Calculated properties

- amorphous In-Ga-Zn oxide (In:Ga:Zn = 1:3:6), Zn atom (bonded to 4 O at 1.87 to 2.11 Å), defect-free, quenched sample 4: r2SCAN (remark: such values missed their lab check; a learned potential made the glass) quadrupole coupling C_Q of ⁶⁷Zn -29.8 MHz, field-gradient asymmetry η 0.40
- amorphous In-Ga-Zn oxide (In:Ga:Zn = 1:4:1), In atom (neighbours O at 2.17, 2.19, 2.21, 2.29, 2.29 and 2.34 Å; nearest metal Ga at 3.18 Å; 2.3 Å from the defect) at an O vacancy holding one H (charge 0; as H on metal; the missing O was bonded to 1 In, 2 Ga and 1 Zn; nearest metals Ga at 1.8 Å, Zn at 2.1 Å, In at 2.3 Å, Ga at 2.5 Å and Ga at 3.5 Å): HSE06 on r2SCAN geometries (remark: a learned potential made the glass; it may ionize in a larger cell; this form is never the stable one in HSE06) net s spin on the atom (in its PAW sphere) 0.008 electrons, net p spin on the atom (in its PAW sphere) 0.002 electrons, net d spin on the atom (in its PAW sphere) 0.000 electrons
- S at the Σ5 (001) twist grain boundary in bcc Mo, most stable interstitial site, one solute atom per 0.99 nm²: r2SCAN (remark: this method missed its lab check) segregation energy from a substitutional site in bulk Mo (negative if bound) -2.68 eV
- SiCl2F2* ⟶ SiClF2* + Cl* dissociation on the mixed Ru/Si-terminated (110) facet of RuSi (CsCl type): rev-vdW-DF2 Si-Cl distance in the transition state (breaking bond) 2.14 Å, magnitude of the transition state's imaginary frequency (rigid slab) 61 cm-1, net Bader charge on the adsorbate in the transition state -0.26 e, zero-point correction to the forward barrier -0.02 eV